DFT results

* Ru5Co3 (space group P3m1), (11-20) surface, 6.6 Å film: HSE06 (remark: doubtful) work function 4.3 eV
* ullmannite-type BiIrS: PBEsol longitudinal speed of sound in a polycrystal 4.491 km/s, transverse speed of sound in a polycrystal 2.516 km/s, elastic Debye temperature 311.2 K
* (110) ZnPdNbTi surface (space group P4mm, no. 99), 7.9 Å thick film: PBEsol surface energy 1.9 J/m2
* (001) NaCl-type CeSb surface, 9.4 Å thick film: optPBE-vdW work function 3.7 eV
* NiPt₆W (space group P4/mmm, no. 123), neutral Pt vacancy (V_Pt) (next to 8 Pt and 4 W), 32-atom supercell, referenced to the pure elements: r2SCAN (remark: doubtful) formation energy 1.3 eV
* (010) ordered Sn₀.₂Ge₀.₈Te surface (space group Cm, no. 8), 8.4 Å thick film: r2SCAN+rVV10 (remark: doubtful: it includes the strain energy of another functional's geometry) surface energy 0.4 J/m2
* MnSb₄Se₇ (space group C2/m, no. 12), neutral Se vacancy (V_Se) (next to 1 Mn and 3 Sb), 36-site supercell: TM (remark: not the ground state) net spin moment of the cell 14.99 μB, largest spin moment on one atom 4.297 μB
* PbSnS2 (space group P-3m1), (10-10) surface, 4.7 Å film: HISS calculated smallest direct gap 1.391 eV
* wolframite-type MoNiO₄, Se atom occupying a Ni lattice site (Se_Ni), 1/4 substitution: WC (remark: not the ground state) net spin moment of the cell 4 μB, largest spin moment on one atom 1.365 μB
* ZrScPSe (space group R3m, no. 160), neutral antisite P on the Se sublattice (P_Se), 52-atom supercell, referenced to the pure elements: LDA (remark: doubtful: it includes the strain energy of another functional's geometry) formation energy 0.7 eV
* PtSn₂S₆ (space group C2/m, no. 12): GAM (remark: doubtful) mean electron effective mass 0.52 m_e
* (100) CuPt₂Ti surface (space group I4/mmm, no. 139), 3.9 Å thick film: PBEsol work function 5.1 eV
* GaNiTa (space group P31m, no. 157), Ge atom occupying a Ga lattice site (Ge_Ga), 1/9 substitution: SG4 density of states within about 0.4 eV of the Fermi level 0.615 states/eV per atom
* Zr₂MoHfSe₈ (space group C2/m, no. 12): PBEsol+DMFT largest lasting moment of a d shell in the paramagnet 1.258 μB, largest instantaneous moment of a d shell 2.138 μB, mass enhancement of the quasiparticles 1.770
* (112̄0) SnPtMg₂ surface (space group P6₃/mmc, no. 194), 11.5 Å thick film: PET-OMat-S (machine-learned potential) surface energy 0.8 J/m2
* (112̄0) BiIn₂Ni₂ surface (space group P3m1, no. 156), 8.8 Å thick film: PBEsol mean distance to the nearest neighbour 2.579 Å, distance between the film's outermost nuclei 8.445 Å, shortest distance between two atoms 2.494 Å
* (001) PtMg₂Sr surface (space group Cmcm, no. 63), 12.2 Å thick film: vdW-DF-C09 work function 2.7 eV
* (010) SnSr₅Se₆ surface (space group C2/m, no. 12), 19.6 Å thick film: TM (remark: doubtful: it includes the strain energy of another functional's geometry) surface energy 0.8 J/m2
* InPd₆Fe (space group P4/mmm, no. 123), Tl atom occupying an In lattice site (Tl_In), 1/4 substitution: WC density of states within about 0.4 eV of the Fermi level 0.756 states/eV per atom, spin polarisation near the Fermi level -13.34 %, net spin moment of the cell 16.89 μB, largest spin moment on one atom 3.258 μB
* Pt₂SSe₂Te (space group P2₁, no. 4), sheet, 1-layer slab: HSE06 calculated smallest direct gap 2.492 eV, hole mass (harmonic mean over directions) 0.693 m_e
* (100) Cd₂RaP₂ surface (space group I4/mmm, no. 139), 8.5 Å thick film: sX-LDA (remark: doubtful: the gap is so narrow that the bands may be crossed or inverted) calculated smallest direct gap 0.135 eV
* Ir₆CrTi (space group P6̄m2, no. 187): optB88-vdW density of states within about 0.4 eV of the Fermi level 0.638 states/eV per atom
* La3PtTe2 (space group I4/mmm), (100) surface, 4.5 Å film: HSE06 (remark: doubtful: it includes the strain energy of another functional's geometry) surface energy 0.7 J/m2
* Ta₅HfC₅ (space group C2/m, no. 12), neutral B at an interstitial site (Bᵢ), 33-atom supercell, referenced to the pure elements: r2SCAN formation energy -1.3 eV